Simulation summary

We ran DFT-HSE06 on a Ti–H defect pair (Ti_{Ga}–H_{i}) in beta-gallium sesquioxide (charge +1, spin 1/2, on the Ga site with 6 O at a mean 2.00 Å, about C1 symmetry, nucleus: Ga with 6 O at 1.93 to 2.09 Å, 3.04 Å from the atom with the most spin) (remark: the isotropic part lacks core polarization) and found that its ⁶⁹Ga isotropic hyperfine coupling is 126 MHz and its dipolar hyperfine coupling T(⁶⁹Ga) (A∥ = A_iso + 2T) is 1.58 MHz.

We ran r2SCAN on HSE06 geometries on a Mn–H defect pair (Mn_{Ga}–H_{i}) in gallium mononitride (GaN) (charge 0, spin 5/2, about C3v symmetry, nucleus: Ga with 4 N at 1.93 to 1.95 Å, 3.85 Å from the atom with the most spin, mean of 3 alike) (remark: the isotropic part lacks core polarization; in a test radical the isotropic part was over 25% off the all-electron value) and found that its ⁶⁹Ga isotropic hyperfine coupling is -0.85 MHz and its dipolar hyperfine coupling T(⁶⁹Ga) (A∥ = A_iso + 2T) is 0.28 MHz.